First-principles data

Task: estimate the AM05 result for rhombohedral InScAl$_3$N$_5$ in R3m, rhombohedral (+2.4% [0001] uniaxial strain).
Answer: mean atomic volume 12.4 Å3/atom

Task: estimate the GGA-PBEsol result for GaAlP2 in C2/m (at 1 GPa) (remark: without LO-TO splitting).
Answer: highest-frequency Γ mode without LO–TO splitting 470 cm-1

Task: estimate the GGA-PBEsol result for tetragonal MgAl$_2$GeN$_4$ in I-42m, tetragonal ((100) biaxial strain, ε = +3%).
Answer: energy difference ΔE with respect to the unstrained lattice 14.12 meV per atom and average in-plane stress (σ$_{xx}$ + σ$_{yy}$)/2 (tensile > 0) 6.547 GPa

Task: estimate the r2SCAN+D3(BJ) result for rhombohedral ZrTeHBr in R3m, rhombohedral.
Answer: calculated energy gap 1.65 eV

Q: What does HSE give for triclinic CaGe$_2$O$_5$ (+2% biaxial strain parallel to (100), zero out-of-plane strain)?
A: The minimum optical phonon frequency ω$_{min}$ at the Γ point (imaginary modes negative) is 89.71 cm-1.

Task: estimate the r2SCAN+D3(BJ)-ATM result for rhombohedral CsClF$_6$ in R-3, rhombohedral ((0001) biaxial strain, ε = -0.8%).
Answer: static k value 8.2

Q: What does r²SCAN give for K3Ag3Sb2 in R-3m (remark: without LO-TO splitting)?
A: The highest-frequency Γ mode without LO–TO splitting is 200 cm-1.

Task: estimate the WC result for tetragonal Sr$_2$F$_2$ClBr in P4mm, tetragonal.
Answer: average electron effective mass 0.42 m_e

Task: estimate the r2SCAN+rVV10 result for rhombohedral VFe$_4$AlSi$_2$ in R-3m, rhombohedral ((10-10) biaxial strain, ε = -1.5%).
Answer: energy difference ΔE with respect to the unstrained lattice 8.736 meV per atom and average in-plane stress (σ$_{xx}$ + σ$_{yy}$)/2 (tensile > 0) -9.051 GPa

Q: What does SCAN give for Ag2TiCrS4 in P2/m (on the lattice of Na2TiCrS4)?
A: The density of states within about 0.2 eV of the Fermi energy is 0.469 states/eV per atom, the spin polarization near the Fermi level is 99.97 % and the largest on-site spin moment is 3.186 μ_B.

Q: What does r2SCAN+D3(BJ)-ATM give for monoclinic MgAl$_2$Se$_2$S$_2$ in P2, monoclinic?
A: The E$_f$ is -1.29 eV atom⁻¹.

Q: What does HSE give for tetragonal TiCuAl$_3$ in I4mm, tetragonal?
A: The C$_{44}$ is 88.95 GPa, the Poisson's ratio (Hill) is 0.310, the longitudinal sound velocity v$_l$ (polycrystalline) is 6.388 km s⁻¹, the shear sound speed (polycrystalline) is 3.354 km s⁻¹ and the Debye temperature (elastic) is 453.0 K.

Task: estimate the r²SCAN result for hexagonal Cd$_2$ZnS$_3$ in P6$_3$mc, hexagonal.
Answer: mean atomic volume 23.4 Å3/atom

Task: estimate the HSE result for Zn4As2IBr in I-4 (+1.6% biaxial strain in the (100) plane, other dimensions held).
Answer: calculated direct band gap 2.114 eV

Q: What does r²SCAN give for tetragonal ordered Mg$_{0.5}$Zn$_{0.5}$O in P4/mmm, tetragonal (+3% [110] uniaxial strain, lateral dimensions fixed)?
A: The average nearest-neighbor distance ⟨d$_{NN}$⟩ is 2.117 angstrom, the minimum first-shell coordination distance d$_{min}$ of O is 2.117 angstrom and the maximum distance from O to its first-shell neighbors is 2.185 angstrom.

Task: estimate the TM result for SnCdS2 in P-3m1.
Answer: mean atomic volume 22.4 Å3/atom